O at the Rh(111)/Ti(0001) coincidence interface, most stable site, one solute atom per 1.00 nm², matched at 16:13 surface cells, rotated by 13.9°, Ti strained by 1.6% and 1.6% by DFT (r2SCAN) (remark: an idealized interface, with no sites tried inside the Ti; a lower structure may exist) => solute-to-nearest-Ti distance for the O solute 1.91 angstrom, Voronoi polyhedral volume of the O solute atom 10.8 Å³